Calculated properties

With DFT-r2SCAN, we obtain for a sulfur vacancy in 2H-molybdenum disulfide (P63/mmc, #194) (2H polytype, at the measured lattice, charge 0, atom: S with 3 Mo at 2.36 Å, 3.2 Å from the defect) (remark: the vacancy's electrons may be shared out unevenly) a Bader charge of S (ground state) of -0.65 e and a change in the Bader charge of S (from the perfect crystal) of -0.03 e.

Calculations on Ga on Si's site next to S on O's site in α-quartz SiO2 (P3221) (charge +1, atom: S with 1 O at 1.65 Å, 1 Si at 2.25 Å and 1 Ga at 2.34 Å, part of the defect) with DFT-r2SCAN yield a Bader charge of S (ground state) of 0.03 e.

With r2SCAN on r2SCAN+rVV10 geometries, we obtain for an S atom (bonded to H and C, and to 2 Mo of the surface) of intact adsorbed MeSH on Mo(110) (clean surface) (coverage 0.89 per nm²) (remark: at best metastable, as a reacted form is lower) a Bader charge of S (ground state) of -0.20 e, a Bader charge of S (with the core hole, counting its charge) of -0.38 e and an adsorbate's gain of Bader electrons with the core hole (which overstates the charge transfer) of 0.77.